Computed values

| Crystal | Functional | Remark | Result |
|---|---|---|---|
| hafnium diselenide/ZrSeS heterobilayer | HSE06 with r2SCAN's spin-orbit shift | - | theoretical band gap Eg of ZrSeS 1.38 eV; theoretical band gap Eg of HfSe₂ 1.13 eV |
| bismuth telluroiodide/WSi₂N₄ heterobilayer | HSE06 with r2SCAN's spin-orbit shift | - | theoretical band gap Eg of WSi₂N₄ 2.73 eV; theoretical band gap Eg of BiTeI 1.17 eV |
| bismuth tellurochloride/phosphorene heterobilayer | HSE06 with r2SCAN's spin-orbit shift | unreliable, as it has next to no gap | theoretical band gap Eg of phosphorene 1.55 eV |
| PtTeSe/platinum ditelluride heterobilayer | HSE06 with r2SCAN's spin-orbit shift | unreliable, as it has next to no gap | theoretical band gap Eg of PtTe₂ 0.646 eV; theoretical band gap Eg of PtTeSe 1.13 eV |
| WTeS/MoₓW₁₋ₓSe₂ (x = 0.25) heterobilayer | HSE06 with r2SCAN's spin-orbit shift | - | theoretical band gap Eg of Mo₀.₂₅W₀.₇₅Se₂ 1.74 eV; theoretical band gap Eg of WTeS 1.65 eV |
| MoTeS/palladium diselenide heterobilayer | HSE06 with r2SCAN's spin-orbit shift | - | theoretical band gap Eg of PdSe₂ 2.25 eV; theoretical band gap Eg of MoTeS 1.49 eV |
| platinum ditelluride/PtSSe heterobilayer | HSE06 with r2SCAN's spin-orbit shift | - | theoretical band gap Eg of PtSSe 2.11 eV; theoretical band gap Eg of PtTe₂ 0.646 eV |
| hafnium diselenide/molybdenum diselenide heterobilayer | HSE06 with r2SCAN's spin-orbit shift | - | theoretical band gap Eg of MoSe₂ 1.79 eV; theoretical band gap Eg of HfSe₂ 1.13 eV |
| bismuth telluride/germanium monohydride heterobilayer | HSE06 with r2SCAN's spin-orbit shift | - | theoretical band gap Eg of GeH 1.95 eV |
| magnesium thioaluminate/MoSi₂N₄ heterobilayer | HSE06 with r2SCAN's spin-orbit shift | - | theoretical band gap Eg of MoSi₂N₄ 2.40 eV; theoretical band gap Eg of MgAl₂S₄ 3.02 eV |
| magnesium thioaluminate/hafnium nitride bromide heterobilayer | HSE06 with r2SCAN's spin-orbit shift | - | theoretical band gap Eg of HfNBr 2.97 eV; theoretical band gap Eg of MgAl₂S₄ 3.02 eV |
| palladium diselenide/molybdenum diselenide heterobilayer | HSE06 with r2SCAN's spin-orbit shift | - | theoretical band gap Eg of MoSe₂ 1.79 eV; theoretical band gap Eg of PdSe₂ 2.25 eV |
| ZrSSe/molybdenum diselenide heterobilayer | HSE06 with r2SCAN's spin-orbit shift | - | theoretical band gap Eg of MoSe₂ 1.79 eV; theoretical band gap Eg of ZrSSe 1.38 eV |
| platinum dioxide/gallium(II) sulfide heterobilayer | HSE06 with r2SCAN's spin-orbit shift | - | theoretical band gap Eg of GaS 3.30 eV; theoretical band gap Eg of PtO₂ 3.43 eV |
| HfNCl on MgAl2S4 | HSE06 with r2SCAN's spin-orbit shift | - | theoretical band gap Eg of MgAl₂S₄ 3.02 eV; theoretical band gap Eg of HfNCl 3.37 eV |
| MoTeS/MoₓW₁₋ₓTe₂ (x = 0.5) heterobilayer | HSE06 with r2SCAN's spin-orbit shift | - | theoretical band gap Eg of Mo₀.₅W₀.₅Te₂ 1.29 eV; theoretical band gap Eg of MoTeS 1.49 eV |
| zirconium disulfide/zirconium diselenide heterobilayer | HSE06 with r2SCAN's spin-orbit shift | - | theoretical band gap Eg of ZrSe₂ 1.08 eV; theoretical band gap Eg of ZrS₂ 1.98 eV |
| zirconium nitride bromide/phosphorene heterobilayer | HSE06 with r2SCAN's spin-orbit shift | - | theoretical band gap Eg of phosphorene 1.55 eV; theoretical band gap Eg of ZrNBr 2.58 eV |
| In2Se3-oct/WSi₂N₄ heterobilayer | HSE06 with r2SCAN's spin-orbit shift | - | theoretical band gap Eg of WSi₂N₄ 2.73 eV; theoretical band gap Eg of In₂Se₃-oct 1.50 eV |
| hafnium diselenide/platinum ditelluride heterobilayer | HSE06 with r2SCAN's spin-orbit shift | unreliable, as it has next to no gap | theoretical band gap Eg of PtTe₂ 0.646 eV; theoretical band gap Eg of HfSe₂ 1.13 eV |
| gallium(II) sulfide/tin diselenide heterobilayer | HSE06 with r2SCAN's spin-orbit shift | - | theoretical band gap Eg of SnSe₂ 1.45 eV; theoretical band gap Eg of GaS 3.30 eV |
| MoTeSe on WS2 | HSE06 with r2SCAN's spin-orbit shift | - | theoretical band gap Eg of WS₂ 2.04 eV; theoretical band gap Eg of MoTeSe 1.59 eV |
| platinum dioxide/cadmium iodide heterobilayer | HSE06 with r2SCAN's spin-orbit shift | - | theoretical band gap Eg of CdI₂ 3.12 eV; theoretical band gap Eg of PtO₂ 3.43 eV |
| ZrSeS on PtSeS | HSE06 with r2SCAN's spin-orbit shift | - | theoretical band gap Eg of PtSeS 2.11 eV; theoretical band gap Eg of ZrSeS 1.38 eV |